Within LAK on r2SCAN geometries, a Ga atom (bonded to 4 O at 1.83 to 1.89 Å) in InGaZnO4 in a low-density amorphous state at 5.53 g/cm³ (no defects, quench #2) (remark: such values missed their lab check; a learned potential made the glass) is found to have a ⁷¹Ga QCC (C_Q) of -15.8 MHz.